| Crystal | Symmetry | Case | Functional | Remark | Result |
|---|---|---|---|---|---|
| α-aluminum(III) oxide | R3̄c | Mo interstitial, charge-state-specific ground-state geometry | DD-r2SCAN | the supercell may bias an open shell's anisotropy; not checked against measurements | strain derivative of the defect formation energy, dE_f/dε, for biaxial tension in the (001) plane, q = +1, E_F at the VBM -346 meV/%; strain derivative of the defect formation energy for uniaxial stress along [100] (tensile strain positive), charge state +1, E_F at the VBM, minimum over defect orientations -135 meV/%; formation energy change per unit tensile strain under [100] uniaxial stress, highest value over orientations, q = +1, E_F at the valence band maximum -112 meV/% |
| monoclinic HfO2 | P21/c | C on O's site next to F on O's site, in its lowest form at each charge | HSE06 | the pair may not be bound; the supercell may bias an open shell's anisotropy; not checked against measurements | strain derivative of the defect formation energy, dE_f/dε, for biaxial tension in the (001) plane, q = +4, E_F at the VBM -39 meV/%; dE_f/dε (uniaxial stress ∥ [100], tensile ε > 0, q = +4, E_F = E_VBM) 71 meV/% |
| beta-trisilicon tetranitride | P6₃/m | Mn on the Si site, charge-state-specific ground-state geometry | r2SCAN | the supercell may bias an open shell's anisotropy; not checked against measurements | dE_f/dε for biaxial strain in the (001) plane, tension positive, q = 0 -26 meV/%; dE_f/dε for uniaxial stress ∥ [100] (ε > 0 in tension, q = 0, min. over orientations) -18 meV/%; strain sensitivity of the defect formation energy under [100] uniaxial tensile stress, signed maximum over orientations (q = 0) -1 meV/% |
| β-Ga2O3 | C2/m | C on O's site next to Mg on Ga's site, in its lowest form at each charge | DD-r2SCAN | the supercell may bias an open shell's anisotropy; not checked against measurements | dE_f/dε for biaxial strain in the (001) plane, tension positive, q = 0 -62 meV/%; slope of defect formation energy vs. axial tensile strain, uniaxial stress in the [100] direction, q = 0 29 meV/% |
| HfZrO4 | Pc | interstitial N, an ordered alloy, in its lowest form at each charge | DD-r2SCAN | the supercell may bias an open shell's anisotropy; not checked against measurements | dE_f/dε for biaxial strain in the (001) plane, tension positive, q = 0 -64 meV/%; slope of defect formation energy vs. axial tensile strain, uniaxial stress in the [100] direction, q = 0 -31 meV/% |
| indium gallium zinc oxide (InGaZnO₄) | P2/m | Cr on the Ga site, cation-ordered structure, lowest-energy configuration for each charge state | DD-r2SCAN | the supercell may bias an open shell's anisotropy; not checked against measurements | strain derivative of the defect formation energy, dE_f/dε, for biaxial tension in the (001) plane, q = +1, E_F at the VBM 66 meV/%; dE_f/dε (uniaxial stress ∥ [100], tensile ε > 0, q = +1, E_F = E_VBM) 10 meV/% |
| monoclinic zirconium(IV) oxide | - | O monovacancy, charge-state-specific ground-state geometry | r2SCAN | the supercell may bias an open shell's anisotropy; not checked against measurements | strain derivative of the defect formation energy, dE_f/dε, for biaxial tension in the (001) plane, q = +1, E_F at the VBM 41 meV/%; dE_f/dε (uniaxial stress ∥ [100], tensile ε > 0, q = +1, E_F = E_VBM) 32 meV/% |
| magnesium monoxide (MgO) | Fm3̄m | Pd on the Mg site, charge-state-specific ground-state geometry | HSE06 | the supercell may bias an open shell's anisotropy; not checked against measurements | dE_f/dε for biaxial strain in the (001) plane, tension positive, q = 0 -78 meV/%; slope of defect formation energy vs. axial tensile strain, uniaxial stress in the [110] direction, q = 0 -37 meV/% |
| cubic diindium trioxide | - | F interstitial, charge-state-specific ground-state geometry | HSE06 | the supercell may bias an open shell's anisotropy; not checked against measurements | lowest (most negative or least positive) strain derivative of the formation energy among defect orientations, (001) biaxial tension, q = 0 -119 meV/%; (dE_f/dε_∥)_max over orientations, (001) biaxial strain, tension positive, q = 0 -61 meV/%; dE_f/dε for uniaxial stress ∥ [110] (ε > 0 in tension, q = 0, min. over orientations) -77 meV/%; strain sensitivity of the defect formation energy under [110] uniaxial tensile stress, signed maximum over orientations (q = 0) -1 meV/% |
| quartz (silicon(IV) oxide) | P3₂21 | P on the O site, charge-state-specific ground-state geometry | HSE06 | the supercell may bias an open shell's anisotropy; not checked against measurements | dE_f/dε for biaxial strain in the (001) plane, tension positive, q = 0 -94 meV/%; dE_f/dε for uniaxial stress ∥ [100] (ε > 0 in tension, q = 0, min. over orientations) -77 meV/%; strain sensitivity of the defect formation energy under [100] uniaxial tensile stress, signed maximum over orientations (q = 0) -27 meV/% |
| rhombohedral lanthanum aluminium oxide | R3̄c | Mg on the Al site, charge-state-specific ground-state geometry | HSEsol | rough, as the host's stress is far from linear; the supercell may bias an open shell's anisotropy; not checked against measurements | dE_f/dε for biaxial strain in the (001) plane, tension positive, q = 0 -199 meV/%; dE_f/dε for uniaxial stress ∥ [100] (ε > 0 in tension, q = 0, min. over orientations) -43 meV/%; strain sensitivity of the defect formation energy under [100] uniaxial tensile stress, signed maximum over orientations (q = 0) -32 meV/% |
| argutite (germanium(IV) oxide) | - | Co on the Ge site, charge-state-specific ground-state geometry | HSE06 | the supercell may bias an open shell's anisotropy; not checked against measurements | strain derivative of the defect formation energy, dE_f/dε, for biaxial tension in the (001) plane, q = -2, E_F at the VBM -135 meV/%; dE_f/dε (uniaxial stress ∥ [100], tensile ε > 0, q = -2, E_F = E_VBM) -37 meV/% |
| anatase (titanium(IV) oxide) | - | Cu on the Ti site, charge-state-specific ground-state geometry | r2SCAN | the supercell may bias an open shell's anisotropy; not checked against measurements | strain derivative of the defect formation energy, dE_f/dε, for biaxial tension in the (001) plane, q = -2, E_F at the VBM -84 meV/%; dE_f/dε (uniaxial stress ∥ [100], tensile ε > 0, q = -2, E_F = E_VBM) -34 meV/% |
| hexagonal lanthanum sesquioxide | P3̄m1 | Cr on the La site, charge-state-specific ground-state geometry | DD-r2SCAN | the supercell may bias an open shell's anisotropy; not checked against measurements | strain derivative of the defect formation energy, dE_f/dε, for biaxial tension in the (001) plane, q = -1, E_F at the VBM -63 meV/%; strain derivative of the defect formation energy for uniaxial stress along [100] (tensile strain positive), charge state -1, E_F at the VBM, minimum over defect orientations -60 meV/%; formation energy change per unit tensile strain under [100] uniaxial stress, highest value over orientations, q = -1, E_F at the valence band maximum 12 meV/% |
| cubic Sc2O3 | Ia-3 | N on O's site, in its lowest form at each charge | r2SCAN | the supercell may bias an open shell's anisotropy; not checked against measurements | lowest (most negative or least positive) strain derivative of the formation energy among defect orientations, (001) biaxial tension, q = 0 -43 meV/%; (dE_f/dε_∥)_max over orientations, (001) biaxial strain, tension positive, q = 0 -4 meV/%; dE_f/dε for uniaxial stress ∥ [110] (ε > 0 in tension, q = 0, min. over orientations) -27 meV/%; strain sensitivity of the defect formation energy under [110] uniaxial tensile stress, signed maximum over orientations (q = 0) 2 meV/% |